We ran r2SCAN on HSE06 geometries on a Mn-for-Ga substitution in GaP (charge 0, spin 2, about C3v symmetry, nucleus: Mn with 4 P at 2.40 to 2.42 Å, part of the defect and with the most spin) (remark: transition-metal guests' couplings missed their lab check; the orbital term is left out, and may be large) and found that its A_iso(⁵⁵Mn) is -25.9 MHz and its ⁵⁵Mn dipolar HFC constant (A∥ − A_iso)/2 is -8.28 MHz.

We ran r2SCAN on layered hexagonal (held flat) AlN with Mg on 25% of the cation sites and Hf on 25% of the cation sites, with the dopants filling adjacent basal planes in turn (stress-free, Al24Mg12Hf12N48 cell) (remark: not checked against measurements) and found that its energy above the wurtzite phase is 21.3 meV per formula unit.

We ran r2SCAN+rVV10//rev-vdW-DF2 on incoming H atom adsorbed on Ir(111) with 3.7 N per nm² already on the surface (1.61 nm² cell) (remark: the same calculation in rev-vdW-DF2 missed its lab check on clean surfaces; the clean surface's cell may differ in width) and found that its adsorption energy penalty vs. the clean surface (positive = weaker binding) is 0.01 eV.

We ran CCSD(T)//ωB97X-D3(BJ) on the gas-phase ion-pair formation e⁻ + InH(NMe2)2 → InH(NMe2)⁻ + NMe2⁺ (rearranged) + e⁻ (remark: not checked against measurements) and found that its E_th (thermochemical, 0 K) is 6.63 eV.

We ran ωB97M-V/SMD//B3LYP-D4 on the aqueous cleavage of the Ge-Ge bond of GeH2-Ge on an edge of a ten-atom cage cut from germanium and capped with H, as on a (100) face (a cluster model of germanium) by water (3 further explicit waters, in pure water, direct path with no adduct) (remark: this method missed its lab check; no saddle was found, so a constrained structure stands in for it) and found that its electronic energy of the first transition state relative to the separated reactants (Ge-O forms, Ge-Ge breaks and H transfer) is 126.7 kJ/mol.

When SiH3SiH2SiH2 adsorbed on Si-terminated MnP-type RhSi(011) (axes b < a < c) precovered with 4.4 PF3 per nm² (1.58 nm² cell) is calculated with rev-vdW-DF2 (remark: this method missed its lab check on clean surfaces), the formation energy with SiH₄(g) and H₂(g) as reference states is -0.40 eV and the adsorption energy penalty vs. the clean surface (positive = weaker binding) is 1.44 eV.

When Si-H bond oxidation by HO₂⁻ in water (Si cluster model SiH(SiH₃)₂-H) (6 further explicit waters, etchant at 1 mol/L, multistep oxidation) is calculated with ωB97M-V/C-PCM//B3LYP-D4 (remark: this method missed its lab check; the change with temperature is unreliable), the log10 k (Eyring, per bond, k in s⁻¹, 80 °C, 1 M etchant) is -0.9.

We ran PBE0-D3(BJ)//ωB97X-D3(BJ) on the gas-phase dissociative electron attachment e⁻ + SeH(NHtBu) → SeH + NHtBu⁻ (remark: not checked against measurements) and found that its E_th (thermochemical, 0 K) is 1.59 eV.

When the reaction CH2NH* → CH2N* + H* on Si/Ti-terminated Ti5Si3(0001) is calculated with optB88-vdW//rev-vdW-DF2 (remark: the same calculation in rev-vdW-DF2 missed its lab check; the program warned about an electronic state), the activation energy from the adsorbed reactant is 0.58 eV and the apparent activation energy relative to the gas-phase reactant is -2.16 eV.

When an O atom (bonded to 2 Ga and 1 Zn; 2.87 Å from the defect) at an O vacancy (charge +2; the missing O was bonded to 2 Ga and 1 Zn; nearest metals Zn at 2.4 Å, Ga at 2.5 Å, Ga at 2.8 Å, Ga at 2.9 Å and Zn at 3.3 Å) in amorphous Ga-Zn-O with Ga:Zn = 2:1 is calculated with HSE06 on r2SCAN geometries (remark: such values missed their lab check; a learned potential made the glass), the ¹⁷O NMR quadrupolar coupling parameter C_Q is 5.98 MHz.

We ran ωB97M-V/SMD//B3LYP-D4 on the aqueous cleavage of the Si-H bond of SiH2(CH3)-H (a cluster model of hydrogen-rich SiC or SiCO) by HF (3 further explicit waters, etchant at 1 mol/L, direct path with no adduct) (remark: this method missed its lab check; the change with temperature is unreliable) and found that its ΔG‡ at 80 °C (maximum rise in G from the reactants or any prior minimum) is 106.5 kJ/mol and its log10 k (Eyring, per bond, k in s⁻¹, 80 °C, 1 M etchant) is -2.9.

When wurtzite ZnO doped with 8.33% Cd on the cation sites ((0001) film at +3% biaxial strain, one quasi-random Zn44Cd4O48 cell) is calculated with r2SCAN (remark: not checked against measurements), the v_L along c at constant D is 5.67 km s⁻¹.

When interstitial H (charge -1; 2.6 Å into the amorphous GeO2 from the interface; nearest its centre are H at 0.0 Å, O at 1.0 Å and O at 2.3 Å) in a stack of GeO2 on Ge(001) is calculated with PBEsol on HSE06 geometries (remark: atoms' shifts narrowly missed their lab check; one small model of the interface; atoms move off their sites; the H stays a proton, with its electrons on the stack's own atoms), the defect-induced initial-state O 1s core-level shift for one atom 3.7 Å from the defect center is -0.02 eV, the defect-induced initial-state Ge 2p core-level shift for one atom 3.9 Å from the defect center is -1.27 eV and the defect-induced initial-state O 1s core-level shift for one atom 4.0 Å from the defect center is -0.16 eV.

We ran r2SCAN on HSE06 geometries on a Mg-for-Hf substitution neighboring a Ta-for-Hf substitution in ferroelectric orthorhombic HfO₂ (charge 0, spin 1/2, about C1 symmetry, nucleus: Mg with 7 O at 2.10 to 2.44 Å, part of the defect, 2.1 Å from the atom with the most spin) (remark: this charge is never the stable one; the electron may be partly the host's own) and found that its ²⁵Mg quadrupolar coupling constant C_Q is 8.64 MHz and its net unpaired spin inside the atomic Voronoi polyhedron is -0.005 electrons.

We ran r2SCAN on a Zn atom (bonded to 4 O; 3.56 Å from the defect) at interstitial H (charge -1; as H on metal; nearest metals Ga at 1.7 Å, Zn at 1.7 Å, Zn at 2.7 Å, Ga at 3.3 Å and Ga at 3.3 Å) in amorphous-phase InGaZnO₄ (remark: such values missed their lab check; a learned potential made the glass; usually not the lowest form at this charge; includes a lasting rearrangement of the glass) and found that its zinc-67 quadrupolar coupling C_Q is -23.8 MHz and its η_Q is 0.28.

We ran LC-ωPBE-D3(BJ)/SMD//B3LYP-D4 on the aqueous oxidation of the Al-P bond of AlCl2(H2O)-PH2 (a cluster model of AlP) by H2O2 (3 further explicit waters, etchant at 1 mol/L, multistep oxidation) (remark: this method missed its lab check; the metal has fewer neighbors than in many solids, so may react far more easily than its film; the metal may hold too few waters; ωB97M-V's barriers on metals are below measured ones) and found that its ΔG‡ at 25 °C (maximum rise in G from the reactants or any prior minimum) is 107.0 kJ/mol and its log10 k (Eyring, per bond, k in s⁻¹, 25 °C, 1 M etchant) is -6.0.

When COOH on the (110) surface of molybdenum precovered with 10.7 CO species per nm² (1.12 nm² cell) is calculated with RPBE//rev-vdW-DF2 (remark: the same calculation in rev-vdW-DF2 missed its lab check on clean surfaces), the formation energy referenced to gas-phase H₂O, CH₄ and H₂ is 3.25 eV and the adsorption energy penalty vs. the clean surface (positive = weaker binding) is 1.71 eV.

We ran r2SCAN ΔSCF on r2SCAN+rVV10 geometries on a Ga atom (in C2H6GaO; bonded to O and C, and to 2 O of the surface) of the adsorbed product of the step O-GaMe2* + N2O → O-GaMe(OMe)* + N2 (earlier: GaMe3 binds at O-H and loses Me as CH4) on hydroxylated β-Ga₂O₃(010) (5.8 terminal OH/nm², 5.8 bridging OH/nm²) (coverage 0.73 per nm²) (remark: its lab check passed, but had no case like this; its calibration, in a metal, may not carry over; the product may have lower forms) and found that its binding energy E_b of the gallium 2p3/2 level with respect to the vacuum level of the surface without adsorbates (calibrated to one measured line) is 1123.05 eV.

We ran r2SCAN on HSE06 geometries on a La-for-Hf substitution neighboring a missing O atom in ordered Hf₀.₅Zr₀.₅O₂ [Pc] (polar orthorhombic phase, Hf and Zr in alternate (001) planes, charge 0, spin 1/2, on the O site with 2 Hf and 1 Zr at a mean 2.11 Å, about C1 symmetry, nucleus: O with 1 Hf at 2.10 Å, 2 Zr at 2.13 to 2.26 Å and 1 La at 2.49 Å, 5.95 Å from the atom with the most spin) and found that its net unpaired spin inside the atomic Voronoi polyhedron is 0.009 electrons.

When an interstitial P atom in RuO₂ [P4₂/mnm] (under 1 bar each of PH3 and H2, if no compound forms) is calculated with RPBE on rescaled r2SCAN geometries (remark: not checked against measurements; run without spin, though r2SCAN would give the crystal moments), the common logarithm of the equilibrium P-to-host atom ratio in solid solution at 100 °C is -3.8 and the common logarithm of the equilibrium P-to-host atom ratio in solid solution at 400 °C is -2.1.

When the aqueous half-reaction [Cu(C₃H₄N₂)₃(H₂O)₂]²⁺ + e⁻ ⇌ [Cu(C₃H₄N₂)₃]⁺ + 2 H₂O (ligand, in any protonation state: imidazole) is calculated with r2SCAN-D4/SMD//B3LYP-D4 with 12 explicit outer waters (remark: the method's mean absolute error on like measurements is 0.30 V), the standard reduction potential on the SHE scale is 0.03 V.

When the reaction NH₃* → NH₂* + H* on Ru(10-15) precovered with 2.2 TMM per nm² (1.35 nm² cell, tmm: trimethylenemethane) is calculated with optB88-vdW//rev-vdW-DF2 (remark: the same calculation in rev-vdW-DF2 missed its lab check on clean surfaces' barriers; the layer has a lower arrangement that the search missed; counts from the reactant's rearranged layer; the top may be too high, as its layer is in a higher form than the reactant's; the search may have missed a lower arrangement of the layer), the transition-state destabilization relative to the clean surface, both energies referenced to the gas (positive = less stable) is 0.28 eV.

We ran rev-vdW-DF2 on the reaction Ti(C6H6)2* → Ti(cyclo[CCHCHCHCHCH])(C6H6)* + H* on Si-terminated C54-TiSi2(111) precovered with 13.2 H per nm² (1.82 nm² cell) (remark: this method missed its lab check on clean surfaces' barriers; the layer has a lower arrangement that the search missed; the surface itself rearranges; counts from the reactant's rearranged layer; the search may have missed a lower arrangement of the layer; may include a further rebuilding of the surface; any barrier to entering the layer is left out) and found that its apparent activation energy relative to the gas-phase reactant is 0.16 eV.

When F-43m GaAs containing 6.9×10²⁰ cm⁻³ of B_Ga defects (3.12% of Ga sites) (periodic array of neutral dopants, at the undoped r2SCAN lattice, no spin-orbit coupling) is calculated with r2SCAN (remark: the same calculation in HSE06 missed its lab check), the theoretical bandgap shift upon doping, measured between the host-like band edges is -0.106 eV.